1. monoclinic Ga<sub>2</sub>O<sub>3</sub>, Ca replacing Ga complexed with Cl replacing O, charge +1, spin 1/2, on the O site with 3 Ga at a mean 1.91 Å and the Ga site with 6 O at a mean 2.00 Å, about C1 symmetry, nucleus: Ga with 4 O at 1.81 to 1.91 Å, 1.91 Å from the atom with the most spin: HSE06 (remark: the isotropic part lacks core polarization) principal ⁶⁹Ga hyperfine value (smallest in size) -76.0 MHz, principal ⁶⁹Ga hyperfine value (middle in size) -81.3 MHz, principal ⁶⁹Ga hyperfine value (largest in size) -83.8 MHz
2. wurtzite GaN, Cd replacing Ga complexed with Mn replacing Ga, charge +1, spin 1, about Cs symmetry, nucleus: Ga with 4 N at 1.92 to 2.01 Å, 3.22 Å from the atom with the most spin, mean of 2 alike: HSE06 (remark: the isotropic part lacks core polarization) principal ⁶⁹Ga hyperfine value (smallest in size) 25.7 MHz, principal ⁶⁹Ga hyperfine value (middle in size) 26.0 MHz, principal ⁶⁹Ga hyperfine value (largest in size) 31.7 MHz